DFT results

r2SCAN meta-GGA predicts that AuGaSiF6 (P3) has a total magnetic moment per atom of 0.00 μB per atom. r2SCAN meta-GGA predicts that AlIrO3 (P63/mmc) has a total magnetic moment per atom of 0.00 μB per atom. r2SCAN meta-GGA predicts that LiNbO3-type FeInO3 (#161) has a total magnetic moment per atom of 0.00 μB per atom. r2SCAN meta-GGA gives Ba3Sr6La6Al6Re4O35 (#12) a total magnetic moment per atom of 0.00 μB per atom. r2SCAN meta-GGA predicts that Ga7C (#10) has a total magnetic moment per atom of 0.00 μB per atom. r2SCAN meta-GGA predicts that Sc3RhC4 (#71) has a total magnetic moment per atom of 0.00 μB per atom. r2SCAN+U gives MgMn6O12 (#9) a total magnetic moment per atom of 0.00 μB per atom. r2SCAN meta-GGA gives Nb6TcBi (#200) a total magnetic moment per atom of 0.00 μB per atom. r2SCAN+rVV10 predicts that ZnMn3Te4 (#121) has a total magnetic moment per atom of 0.00 μB per atom. r2SCAN meta-GGA gives Ta4Mn5CoAl2 (#115) (remark: the magnetic order is undecided) a total magnetic moment per atom of 0.29 μB per atom. r2SCAN+U predicts that BaCu2Ni2F12 (Pn-3) has a total magnetic moment per atom of 0.00 μB per atom. r2SCAN+U gives SrNiO2 (#63) a total magnetic moment per atom of 0.00 μB per atom. r2SCAN+rVV10 predicts that PtRh2Se5 (#14) has a total magnetic moment per atom of 0.00 μB per atom. r2SCAN meta-GGA gives Ba4CaGe (R-3m) a total magnetic moment per atom of 0.00 μB per atom. r2SCAN meta-GGA gives CrNb12O10 (#123) a total magnetic moment per atom of 0.00 μB per atom. r2SCAN meta-GGA predicts that CoPd2Au6Zn9 (#162) has a total magnetic moment per atom of 0.10 μB per atom. r2SCAN meta-GGA gives InPaO4 (#13) a total magnetic moment per atom of 0.00 μB per atom. r2SCAN meta-GGA predicts that Li11Nb12O36 (P1) (remark: the magnetic order is undecided) has a total magnetic moment per atom of 0.02 μB per atom. r2SCAN meta-GGA gives Ca4Y2Mn3Al9 (#164) a total magnetic moment per atom of 0.00 μB per atom. r2SCAN meta-GGA predicts that NbFe2Rh3 (#115) (remark: the magnetic order is undecided) has a total magnetic moment per atom of 0.97 μB per atom. r2SCAN meta-GGA gives Ba4Zn3Fe2Si3O16 (#4) a total magnetic moment per atom of 0.00 μB per atom. r2SCAN meta-GGA gives Zr3Nb2Ge3 (#12) a total magnetic moment per atom of 0.00 μB per atom. r2SCAN meta-GGA predicts that BiAl(BO3)2 (#5) has a total magnetic moment per atom of 0.00 μB per atom. r2SCAN+U+rVV10 predicts that MnRuO3(SO4) (P-1) (remark: the magnetic order is undecided) has a total magnetic moment per atom of 0.20 μB per atom. r2SCAN meta-GGA predicts that SnGe (#166) has a total magnetic moment per atom of 0.00 μB per atom. r2SCAN meta-GGA predicts that Hf4NiB (#194) has a total magnetic moment per atom of 0.00 μB per atom. r2SCAN meta-GGA predicts that VTcO4 (#109) has a total magnetic moment per atom of 0.00 μB per atom. r2SCAN meta-GGA gives Sc2Zr2Ta7C9 (#166) a total magnetic moment per atom of 0.00 μB per atom. r2SCAN meta-GGA predicts that AgTeOF5 (#2) has a total magnetic moment per atom of 0.00 μB per atom. r2SCAN meta-GGA gives BaAu2NbS4 (#4) a total magnetic moment per atom of 0.01 μB per atom. r2SCAN meta-GGA gives Y2TiAl (Pmma) a total magnetic moment per atom of 0.00 μB per atom. r2SCAN meta-GGA predicts that Ta2MoN5 (#14) has a total magnetic moment per atom of 0.00 μB per atom.